First-principles data

GaInLi₂Se₂Te₂ [C2, #5]
functional: r²SCAN
atomic volume: 28 Å³ per atom

Al₄NiPtRu₂ [P4mm, #99]
functional: r²SCAN+rVV10
atomic volume: 13 Å³ per atom